Computed values

At the HSE06 at r2SCAN's lattice level, Si on Hf's site next to interstitial O in HfO2 [Pca21] (charge -2, at a 3-fold site of O, C1 symmetry) shows a mean distance from Si to 4 O neighbours (for the defect's Si) of 1.676 Å and a bond length O-Si (the shortest at the defect) of 1.658 Å.
At the r2SCAN level, Cr at the coincidence interface of Mo(110) with β-Si3N4(0001) (substituting on the most compressed Mo site, one solute atom per 1.05 nm², matched at 15:2 surface cells, rotated by 19.5°, Si3N4 strained by 3.6% and 1.5%) (remark: not checked against measurements; an idealized interface, with no sites tried inside the Si3N4) shows a segregation energy from a substitutional site in bulk Mo (negative if bound) of -0.41 eV.
According to ωB97M-V//ωB97X-D3(BJ), the gas-phase dissociative electron attachment e⁻ + MgCp(SiMe3) → Mg(SiMe3)⁻ + Cp (remark: not checked against measurements) has a thermochemical threshold energy at 0 K of 2.71 eV.
At the r2SCAN level, an O atom (bonded to 1 In and 2 Ga; 3.07 Å from the defect) at an O vacancy holding one H (charge +1; as H on metal; the missing O was bonded to 2 In and 2 Ga; nearest metals Ga at 2.1 Å, In at 2.2 Å, Ga at 2.4 Å, In at 2.9 Å and In at 3.4 Å) in amorphous InGaO_x (In/Ga = 1/1) (remark: such values missed their lab check; a learned potential made the glass; the structure isn't a minimum in HSE06) shows a quadrupole coupling C_Q of ¹⁷O of 5.10 MHz and a field-gradient asymmetry η of 0.21.